Simulation summary

CdHgZnS₃(100) surface (P2₁, #4), film thickness 18.1 Å / SevenNet-0 (machine-learned potential) / γ_surf 0.26 J/m²
V₄NiGa(100) surface (Cmmm, #65), film thickness 3.9 Å / DFT (PBEsol) / γ_surf 2.45 J/m²
Cs₂CaF₄(001) surface (I4/mmm, #139), film thickness 14.7 Å / SevenNet-l3i5 (machine-learned potential) / γ_surf 0.14 J/m²
Al₅AsSb₄(100) surface (Imm2, #44), film thickness 8.6 Å / r²SCAN+rVV10 (remark: doubtful: it includes the strain energy of another functional's geometry) / γ_surf 0.77 J/m²
Ga₃Bi(0001) surface (P6₃/mmc, #194), film thickness 11.5 Å / PET-OMat-S (machine-learned potential) / γ_surf 0.34 J/m²
Pd3CuIn2 (P4/mmm), (110) surface, 9.2 Å film / r2SCAN meta-GGA / γ_surf 0.97 J/m²
CoPdNi2 (P-6m2), (11-20) surface, 5.1 Å film / DFT (PBEsol) / γ_surf 2.32 J/m²
CaPdAs₂(001) surface (Cmcm, #63), film thickness 4.6 Å / PET-OMat-S (machine-learned potential) / γ_surf 0.44 J/m²